| Formula | System | Theory | Remark | Apparent activation energy relative to the separated reactants [eV] | E$_{a}$ from the adsorbed state [eV] | ΔE, separated reactants → adsorbed products [eV] | ΔE$_{rxn}$ (separated reactants → separated products) [eV] |
|---|---|---|---|---|---|---|---|
| SiOCH, modeled as methylated amorphous SiO$_{2}$ with 2.8 Si-CH$_{3}$ and 1.4 OH per nm² | reaction O-[C3H9Si]* + Si(NCO)4 → O-Si(NCO)3* + [C3H9Si]NCO at a full inhibitor layer of (dimethylamino)trimethylsilane (bound by SiMe3(NMe2) + H* → SiC3H9* + C2H7N; 0.7 per nm²), 1.45 nm² supercell | ωB97M-V//r2SCAN+rVV10 | not checked against measurements; one patch of a glass that a learned potential made; the slab may have a lower form | 1.52 | 2.34 | -0.86 | -0.42 |